Calculated properties

- SiC (P63mc), P_C at the C core of the vacancy-type Frank partial dislocation, 4H polytype, Burgers vector 1/4[0001], line along ⟨11-20⟩, fault plane (0001), lowest core structure found, one defect per 12.3 Å of line: r2SCAN meta-GGA (remark: this method missed its lab check in Si) binding energy to the dislocation (positive if they attract, Fermi level 0.57 eV above the valence band) 2.39 eV, binding energy to the dislocation (positive if they attract, Fermi level 1.74 eV above the valence band) 2.39 eV
- Rh (Fm-3m), vanadium replacing rhodium at the pure edge (1/2)⟨110⟩ dislocation, Burgers vector 1/2⟨110⟩, line along ⟨112⟩, glide plane (111), one defect per 9.3 Å of line: GGA-PBEsol (remark: the same calculation in r2SCAN missed its lab check in other metals) binding energy to the dislocation (positive if they attract) 0.17 eV
- AlSb (F-43m), Mg substituting for Al at the Al core of a 30° Shockley partial, Burgers vector 1/6⟨112⟩, line along ⟨110⟩, glide plane (111), core structure: glide set, with its core atoms paired along the line, one defect per 17.5 Å of line: HSE06 on r2SCAN geometries (remark: the same calculation in r2SCAN missed its lab check in Si; includes the potential of a charged line, which depends on the cell) binding energy to the dislocation (positive if they attract, charge -1) 0.15 eV
- Si (Fd-3m), niobium replacing silicon at the Frank partial dislocation bordering an inserted extra plane, Burgers vector 1/3⟨111⟩, line along ⟨110⟩, fault plane (111), core structure: 5/7 ring, with every atom fourfold, one defect per 15.4 Å of line: HSE06 on r2SCAN geometries (remark: the same calculation in r2SCAN missed its lab check) binding energy to the dislocation (positive if they attract, Fermi level 0.19 eV above the valence band) 1.98 eV, binding energy to the dislocation (positive if they attract, Fermi level 0.8 eV above the valence band) 2.06 eV
- C (Fd-3m), nitrogen interstitial at the Lomer edge dislocation, Burgers vector 1/2⟨110⟩, line along ⟨110⟩, glide plane (001), core structure: 5/7 ring, one defect per 10.1 Å of line: HSE06 on r2SCAN geometries (remark: the same calculation in r2SCAN missed its lab check in Si; the crystal between the cell's cores is strongly sheared) binding energy to the dislocation (positive if they attract, Fermi level 0.03 eV above the valence band) 6.29 eV, binding energy to the dislocation (positive if they attract, Fermi level 4.49 eV above the valence band) 8.61 eV
- ZnS (F-43m), N on S's site at the Zn core of the 30° Shockley partial, Burgers vector 1/6⟨112⟩, line along ⟨110⟩, glide plane (111), core structure: glide set, unreconstructed, one defect per 15.2 Å of line: HSE06 on r2SCAN geometries (remark: the same calculation in r2SCAN missed its lab check in Si; includes the potential of a charged line, which depends on the cell) binding energy to the dislocation (positive if they attract, charge -1) 0.89 eV
- GaN (P63mc), substitutional Fe on the Ga site at a perfect basal ⟨a⟩ screw dislocation, Burgers vector 1/3⟨11-20⟩, line along ⟨11-20⟩, core structure: shuffle set, in the middle of a six-membered ring, one defect per 12.7 Å of line: HSE06 on r2SCAN geometries (remark: the same calculation in r2SCAN missed its lab check in Si) binding energy to the dislocation (positive if they attract, Fermi level 0.16 eV above the valence band) 0.65 eV, binding energy to the dislocation (positive if they attract, Fermi level 2.98 eV above the valence band) 1.00 eV
- GaP (F-43m), O dopant on the P sublattice at the Ga-core Lomer dislocation (pure edge), Burgers vector 1/2⟨110⟩, line along ⟨110⟩, glide plane (001), core structure: 5/7 ring, one defect per 15.4 Å of line: HSE06 on r2SCAN geometries (remark: the same calculation in r2SCAN missed its lab check in Si; includes the potential of a charged line, which depends on the cell; the crystal between the cell's cores is strongly sheared) binding energy to the dislocation (positive if they attract, charge +1) 1.90 eV
- GaSb (F-43m), Cd substituting for Ga at the Sb core of a 30° Shockley partial, Burgers vector 1/6⟨112⟩, line along ⟨110⟩, glide plane (111), core structure: glide set, with its core atoms paired along the line, one defect per 17.3 Å of line: r2SCAN meta-GGA (remark: this method missed its lab check in Si; includes the potential of a charged line, which depends on the cell) binding energy to the dislocation (positive if they attract, charge -1) 0.42 eV
- GaAs (F-43m), substitutional Au on the Ga site at the Ga core of the undissociated 60° dislocation, Burgers vector 1/2⟨110⟩, line along ⟨110⟩, glide plane (111), core structure: glide set, with a 5/7 ring and a single period, one defect per 16.0 Å of line: HSE06 on r2SCAN geometries (remark: the same calculation in r2SCAN missed its lab check in Si; includes the potential of a charged line, which depends on the cell) binding energy to the dislocation (positive if they attract, Fermi level 0.17 eV above the valence band) 1.80 eV, binding energy to the dislocation (positive if they attract, Fermi level 1.08 eV above the valence band) 1.60 eV
- Ge (Fd-3m), C_Ge at a Lomer edge dislocation, Burgers vector 1/2⟨110⟩, line along ⟨110⟩, glide plane (001), core structure: 5/7 ring, one defect per 16.1 Å of line: HSE06 on r2SCAN geometries (remark: the same calculation in r2SCAN missed its lab check in Si; an electronic state is unsure; the crystal between the cell's cores is strongly sheared) binding energy to the dislocation (positive if they attract, charge 0) 1.65 eV
- Ta (Im-3m), V on Ta's site at the 1/2⟨111⟩ edge dislocation, Burgers vector 1/2⟨111⟩, line along ⟨112⟩, glide plane (110), one defect per 8.0 Å of line: RPBE on PBEsol geometries (remark: the same calculation in r2SCAN missed its lab check) binding energy to the dislocation (positive if they attract) 0.47 eV
- ZnSe (F-43m), N on Se's site at the Zn core of the 30° Shockley partial, Burgers vector 1/6⟨112⟩, line along ⟨110⟩, glide plane (111), core structure: glide set, unreconstructed, one defect per 16.0 Å of line: HSE06 on r2SCAN geometries (remark: the same calculation in r2SCAN missed its lab check in Si; includes the potential of a charged line, which depends on the cell) binding energy to the dislocation (positive if they attract, Fermi level 0.62 eV above the valence band) 0.85 eV, binding energy to the dislocation (positive if they attract, Fermi level 2 eV above the valence band) 0.85 eV
- Nb (Im-3m), rhodium replacing niobium at the pure edge (1/2)⟨111⟩ dislocation, Burgers vector 1/2⟨111⟩, line along ⟨112⟩, glide plane (110), one defect per 8.0 Å of line: RPBE on PBEsol geometries (remark: the same calculation in r2SCAN missed its lab check in other metals) binding energy to the dislocation (positive if they attract) 0.18 eV
- W (Im-3m), Re substituting for W at a ⟨100⟩ edge dislocation, Burgers vector ⟨100⟩, line along ⟨011⟩, glide plane (011), one defect per 8.9 Å of line: RPBE on PBEsol geometries (remark: the same calculation in r2SCAN missed its lab check) binding energy to the dislocation (positive if they attract) 0.76 eV
- InP (F-43m), Cu_In at the P core of the perfect 60° dislocation, Burgers vector 1/2⟨110⟩, line along ⟨110⟩, glide plane (111), core structure: glide set, with a 5/7 ring and a single period, one defect per 16.7 Å of line: HSE06 on r2SCAN geometries (remark: the same calculation in r2SCAN missed its lab check in Si; the core shifts or is rebuilt, so it depends on the defects' spacing) binding energy to the dislocation (positive if they attract, charge 0) 2.03 eV
- AlAs (F-43m), Zn on Al's site at the Al core of the 90° Shockley partial, Burgers vector 1/6⟨112⟩, line along ⟨110⟩, glide plane (111), core structure: glide set, with the double-period reconstruction, one defect per 16.1 Å of line: HSE06 on r2SCAN geometries (remark: the same calculation in r2SCAN missed its lab check in Si; includes the potential of a charged line, which depends on the cell) binding energy to the dislocation (positive if they attract, Fermi level 0.94 eV above the valence band) 1.06 eV, binding energy to the dislocation (positive if they attract, Fermi level 1.68 eV above the valence band) -0.09 eV
- AlN (P63mc), interstitial Mg at the threading edge (a-type) dislocation, Burgers vector 1/3⟨11-20⟩, line along [0001], glide plane (1-100), core structure: 4 ring, one defect per 10.0 Å of line: r2SCAN meta-GGA (remark: this method missed its lab check in Si; the clean core has a lower form, which was corrected for; the core shifts or is rebuilt, so it depends on the defects' spacing) binding energy to the dislocation (positive if they attract, Fermi level 0.56 eV above the valence band) 3.36 eV, binding energy to the dislocation (positive if they attract, Fermi level 3.09 eV above the valence band) 6.87 eV
- Al (Fm-3m), He on an interstitial site at the 90° (edge) 1/2⟨110⟩ dislocation, Burgers vector 1/2⟨110⟩, line along ⟨112⟩, glide plane (111), one defect per 9.8 Å of line: GGA-PBEsol (remark: the same calculation in r2SCAN missed its lab check) binding energy to the dislocation (positive if they attract) 1.05 eV
- CdTe (F-43m), Na substituting for Cd at the Te core of a 30° Shockley partial, Burgers vector 1/6⟨112⟩, line along ⟨110⟩, glide plane (111), lowest core structure found, one defect per 18.5 Å of line: r2SCAN meta-GGA (remark: this method missed its lab check in Si; the core shifts or is rebuilt, so it depends on the defects' spacing; includes the potential of a charged line, which depends on the cell) binding energy to the dislocation (positive if they attract, Fermi level 0.51 eV above the valence band) 0.67 eV, binding energy to the dislocation (positive if they attract, Fermi level 1.12 eV above the valence band) 0.03 eV
- Ru (P63/mmc), V on Ru's site at the basal ⟨a⟩ edge dislocation, Burgers vector 1/3⟨11-20⟩, line along ⟨1-100⟩, glide plane (0001), one defect per 9.3 Å of line: GGA-PBEsol (remark: the same calculation in r2SCAN missed its lab check in other metals) binding energy to the dislocation (positive if they attract) 0.41 eV